DFT results

Compound & Space group & Case & Theory & Result & measured \\
\hline
CaAu2GaAl & I-4m2 & - & r2SCAN & bulk resistivity × MFP, c direction 13.79 10⁻¹⁶ Ω m² & - \\
CdI2-type VI2 & P-3m1 & under uniaxial strain of +3% in the [1-100] direction & r2SCAN+D3(BJ) & calculated band gap E_g 1.94 eV & - \\
Ba2AuO2Cl & R-3m & (11-20) in-plane biaxial strain of +2% & r2SCAN & strain energy per atom 4.036 meV/atom; mean in-plane stress σ_∥ (positive = tensile) 1.231 GPa & - \\
CaAgAs & I4/mmm & - & OFR2 & formation energy per atom -0.68 eV atom⁻¹ & - \\
Sc4IrAg3 & P4/mmm & - & HSE06 & electronic DOS in a window of about ±0.2 eV centered on the Fermi energy 0.590 states/eV per atom & - \\
ZrS3 & P2_1/m & under uniaxial strain of +2% in the [100] direction & HSE06+D3 & calculated direct gap E_g,dir 1.998 eV; strain energy per atom 2.331 meV/atom; uniaxial stress (+ tensile, − compressive) 1.828 GPa & unstrained ZrS3 (ZrSe3 type, P21/m): smallest direct gap 2.57 eV (single crystal, E perpendicular to b, optical absorption) \\
Hf2TiPt9 & P-3m1 & -0.75% biaxial strain in the (0001) plane & HSE06 & volume 15.5 Å³ per atom & - \\
Ti2Pd2GeSi & R3m & (0001) in-plane biaxial strain of +1.2% & PET-OMat-S (machine-learned potential) & volume 17.5 Å³ per atom & - \\